Compound; System; Method; Remark; Activation energy from the adsorbed state [eV]; ΔETS (relative to the separated reactants) [eV]; Reverse activation barrier relative to the adsorbed products [eV]
amorphous SiO2 with 4.1 OH per nm²; "etch step (*O)SiF3 + HCl(g) → *OH + SiClF3(g) (HCl breaking the last Si-O back bond; once the site has reacted with 2 HF), at a site where one Si atom starts bonded to F at 1.57, F at 1.57, F at 1.57, O at 1.59 Å, 1.45 nm² cell"; r2SCAN+rVV10; "this method missed its lab check on barriers; one patch of a glass that a learned potential made; one site of one small amorphous model; the surface is metastable, as it has a lower form"; 1.45; 0.84; 0.54